Simulation summary

- SrCl2 (space group Pnnm), (100) face, film 16.5 angstroms in thickness: BLYP electron affinity χ 2.3 eV
- InGaS2 (space group R3m), 2D slab, number of layers: 1: PBE+D3 (remark: doubtful: it includes the strain energy of another functional's geometry) E_f -0.6 eV per atom
- θ-Al2O3 (space group C2/m), (100) surface, 17.4 Å film: revPBE E_vac − E_VBM 6.7 eV
- FeAlF5 (space group Immm): vdW-DF-C09 largest local magnetic moment (spin contribution) 3.663 μB
- YGaSc3InN6 (space group Cm): GGA-PBE hole effective mass (harmonic mean over directions) 0.611 mₑ
- orthorhombic PtSi (space group Pnma): WC average DOS within approximately ±0.4 eV of the Fermi level 0.235 states/eV per atom
- scheelite-type SrMoO4 (space group I4_1/a), (001) face, film 6.1 angstroms in thickness: HSE06@PBE calculated energy gap 5.7 eV
- Ga3Al2P4As (space group Imm2): SevenNet-l3i5 (machine-learned potential) B0 75 GPa